Task: estimate the r2SCAN result for Au₃Th in P6₃/mmc.
Answer: density 15.61 g/cm³, energy above competing phases 19 meV/atom, cohesive energy 4.73 eV/atom and states at Fermi level 0.55 per eV per atom